Computed values

In3AsS3 in Cm, No. 8, -2.25% (010) biaxial strain, out-of-plane dimension fixed by MGGAC → calculated smallest valence-to-conduction band gap at the same k-point 1.562 eV
Ti4CrMoFe2 in P4/mmm, No. 123 by r2SCAN (remark: doubtful: the cells may be in different spin or electronic states, so their differences needn't come from the stated change) → elastic tensor component C33 301.8 GPa, elastic tensor component C44 69.43 GPa